{"compound": "MgCdSe₂", "space_group": "#26", "method": "r2SCAN and r2SCAN+rVV10", "remark": "signs depend on the cell's orientation", "electro-optic tensor element r33 [pm/V]": 2.00, "electro-optic tensor element r23 [pm/V]": -1.13, "electro-optic tensor element r51 [pm/V]": -1.09, "electro-optic tensor element r42 [pm/V]": -0.97, "electro-optic tensor element r13 [pm/V]": -0.94}
{"compound": "Sr₆Sc₂Al₄O₁₅", "space_group": "#5", "method": "r2SCAN", "remark": "signs depend on the cell's orientation", "electro-optic tensor element r22 [pm/V]": 1.91, "electro-optic tensor element r12 [pm/V]": 0.53, "electro-optic tensor element r41 [pm/V]": 0.49, "electro-optic tensor element r61 [pm/V]": -0.49, "electro-optic tensor element r52 [pm/V]": 0.26, "electro-optic tensor element r63 [pm/V]": -0.16}
{"compound": "ZnAl₂TeSe₃", "space_group": "#1", "method": "r2SCAN and r2SCAN+rVV10", "remark": "signs depend on the cell's orientation", "electro-optic tensor element r41 [pm/V]": -2.32, "electro-optic tensor element r52 [pm/V]": -2.32, "electro-optic tensor element r63 [pm/V]": -2.19, "electro-optic tensor element r11 [pm/V]": -0.62, "electro-optic tensor element r53 [pm/V]": -0.53, "electro-optic tensor element r23 [pm/V]": -0.46}
{"compound": "Ag2ZnSiO4", "space_group": "Pc", "method": "r2SCAN", "remark": "signs depend on the cell's orientation", "electro-optic tensor element r51 [pm/V]": -0.44, "electro-optic tensor element r62 [pm/V]": -0.42, "electro-optic tensor element r42 [pm/V]": -0.38, "electro-optic tensor element r21 [pm/V]": -0.17}
{"compound": "CdZnS₂", "space_group": "#31", "method": "r2SCAN", "remark": "signs depend on the cell's orientation", "electro-optic tensor element r33 [pm/V]": 2.46, "electro-optic tensor element r13 [pm/V]": -1.33, "electro-optic tensor element r23 [pm/V]": -1.26, "electro-optic tensor element r51 [pm/V]": -1.22, "electro-optic tensor element r42 [pm/V]": -1.12}
{"compound": "Sr₂MgP₂", "space_group": "#36", "method": "r2SCAN and r2SCAN+rVV10", "remark": "signs depend on the cell's orientation", "electro-optic tensor element r23 [pm/V]": 1.52, "electro-optic tensor element r33 [pm/V]": -1.44, "electro-optic tensor element r42 [pm/V]": 1.29, "electro-optic tensor element r13 [pm/V]": 0.61, "electro-optic tensor element r51 [pm/V]": 0.19}
{"compound": "Ag2In2GeS6", "space_group": "Cc", "method": "r2SCAN", "remark": "signs depend on the cell's orientation", "electro-optic tensor element r11 [pm/V]": -2.49, "electro-optic tensor element r42 [pm/V]": -2.01, "electro-optic tensor element r53 [pm/V]": 1.48, "electro-optic tensor element r31 [pm/V]": 1.30, "electro-optic tensor element r23 [pm/V]": -1.20, "electro-optic tensor element r13 [pm/V]": -0.99}
{"compound": "Cd₂TeS", "space_group": "#122", "method": "r2SCAN and r2SCAN+rVV10", "remark": "signs depend on the cell's orientation", "electro-optic tensor element r41 [pm/V]": 4.13, "electro-optic tensor element r63 [pm/V]": 4.07}
{"compound": "thallium arsenic selenide", "space_group": "#160", "method": "r2SCAN and r2SCAN+rVV10", "remark": "signs depend on the cell's orientation", "electro-optic tensor element r51 [pm/V]": 5.69, "electro-optic tensor element r33 [pm/V]": 4.14, "electro-optic tensor element r13 [pm/V]": 4.00, "electro-optic tensor element r22 [pm/V]": 0.31}
{"compound": "arsenic oxytrifluoride", "space_group": "#1", "method": "r2SCAN and r2SCAN+rVV10", "remark": "signs depend on the cell's orientation", "electro-optic tensor element r23 [pm/V]": 0.15, "electro-optic tensor element r52 [pm/V]": -0.14, "electro-optic tensor element r41 [pm/V]": -0.14, "electro-optic tensor element r32 [pm/V]": 0.10, "electro-optic tensor element r62 [pm/V]": -0.07, "electro-optic tensor element r43 [pm/V]": 0.06}
{"compound": "LiNbO3-type magnesium titanate", "space_group": "#161", "method": "r2SCAN", "remark": "signs depend on the cell's orientation", "electro-optic tensor element r33 [pm/V]": 20.3, "electro-optic tensor element r51 [pm/V]": 8.40, "electro-optic tensor element r13 [pm/V]": 5.52, "electro-optic tensor element r22 [pm/V]": -0.43}
{"compound": "Ag3Cu3P2S8", "space_group": "P1", "method": "r2SCAN", "remark": "signs depend on the cell's orientation", "electro-optic tensor element r42 [pm/V]": 0.70, "electro-optic tensor element r32 [pm/V]": -0.61, "electro-optic tensor element r23 [pm/V]": 0.53, "electro-optic tensor element r13 [pm/V]": -0.50, "electro-optic tensor element r43 [pm/V]": -0.49, "electro-optic tensor element r22 [pm/V]": -0.47}
{"compound": "Zr₂RuPtSb₂", "space_group": "#122", "method": "r2SCAN", "remark": "signs depend on the cell's orientation", "electro-optic tensor element r63 [pm/V]": 0.43, "electro-optic tensor element r41 [pm/V]": 0.20}
{"compound": "BiMg₂SbO₆", "space_group": "#146", "method": "r2SCAN", "remark": "signs depend on the cell's orientation", "electro-optic tensor element r33 [pm/V]": -2.51, "electro-optic tensor element r51 [pm/V]": -1.46, "electro-optic tensor element r11 [pm/V]": -1.33, "electro-optic tensor element r41 [pm/V]": 0.92, "electro-optic tensor element r13 [pm/V]": 0.90, "electro-optic tensor element r22 [pm/V]": -0.06}
{"compound": "ZnIn₂Te₂Se₂", "space_group": "#5", "method": "r2SCAN and r2SCAN+rVV10", "remark": "signs depend on the cell's orientation", "electro-optic tensor element r12 [pm/V]": -6.70, "electro-optic tensor element r61 [pm/V]": -5.30, "electro-optic tensor element r43 [pm/V]": 4.18, "electro-optic tensor element r32 [pm/V]": 3.76, "electro-optic tensor element r22 [pm/V]": -0.70, "electro-optic tensor element r41 [pm/V]": 0.56}
{"compound": "InGeF₇", "space_group": "#4", "method": "r2SCAN", "remark": "signs depend on the cell's orientation", "electro-optic tensor element r22 [pm/V]": -0.01, "electro-optic tensor element r43 [pm/V]": -0.01}
{"compound": "CaBiO₃", "space_group": "#146", "method": "r2SCAN", "remark": "signs depend on the cell's orientation", "electro-optic tensor element r33 [pm/V]": 4.45, "electro-optic tensor element r41 [pm/V]": 3.34, "electro-optic tensor element r51 [pm/V]": -1.68, "electro-optic tensor element r13 [pm/V]": -0.53, "electro-optic tensor element r11 [pm/V]": 0.44, "electro-optic tensor element r22 [pm/V]": 0.03}
{"compound": "HfZrSeS5", "space_group": "Pm", "method": "r2SCAN and r2SCAN+rVV10", "remark": "signs depend on the cell's orientation", "electro-optic tensor element r53 [pm/V]": -0.31, "electro-optic tensor element r31 [pm/V]": -0.30, "electro-optic tensor element r42 [pm/V]": -0.19, "electro-optic tensor element r23 [pm/V]": 0.04}
{"compound": "yttrium carbonate", "space_group": "#199", "method": "r2SCAN", "remark": "signs depend on the cell's orientation", "electro-optic tensor element r41 [pm/V]": -0.47}
{"compound": "In₂AlAs₃", "space_group": "#119", "method": "r2SCAN and r2SCAN+rVV10", "remark": "signs depend on the cell's orientation", "electro-optic tensor element r51 [pm/V]": -2.23, "electro-optic tensor element r13 [pm/V]": -1.84}
{"compound": "LaY15O24", "space_group": "C2", "method": "r2SCAN", "remark": "signs depend on the cell's orientation", "electro-optic tensor element r32 [pm/V]": 0.18, "electro-optic tensor element r61 [pm/V]": -0.17, "electro-optic tensor element r22 [pm/V]": 0.16, "electro-optic tensor element r43 [pm/V]": 0.09, "electro-optic tensor element r12 [pm/V]": -0.07, "electro-optic tensor element r63 [pm/V]": -0.05}
{"compound": "aluminogermanate sodalite Na₄Al₃Ge₃O₁₂Br", "method": "r2SCAN", "remark": "signs depend on the cell's orientation", "electro-optic tensor element r41 [pm/V]": -0.56}
{"compound": "Sc₄Ti₃O₁₂", "space_group": "#1", "method": "r2SCAN", "remark": "signs depend on the cell's orientation", "electro-optic tensor element r42 [pm/V]": 0.33, "electro-optic tensor element r41 [pm/V]": 0.28, "electro-optic tensor element r63 [pm/V]": -0.18, "electro-optic tensor element r23 [pm/V]": -0.17, "electro-optic tensor element r52 [pm/V]": -0.16, "electro-optic tensor element r22 [pm/V]": 0.01}
{"compound": "HoAl3(BO3)4", "space_group": "R32", "method": "r2SCAN", "remark": "signs depend on the cell's orientation", "electro-optic tensor element r11 [pm/V]": -1.37, "electro-optic tensor element r41 [pm/V]": -0.12}